Ru(0001) with one hcp-bound O atom per four top-layer Ru atoms (2×2 periodicity), surface Ru atom (bonded to H and 9 Ru; 1.2 Å below the adsorbate-free surface's top heavy atom) beside intact adsorbed NEt3, surface concentration Γ = 0.99 nm⁻² / PBEsol ΔSCF on r2SCAN+rVV10 geometries (remark: its lab check passed, but had no case like this) / binding energy E_b of the ruthenium 3d5/2 level with respect to the Fermi energy after calibration to one experimental line: 279.59 eV / ΔE_B(Ru 3d5/2) relative to the substrate line: -0.40 eV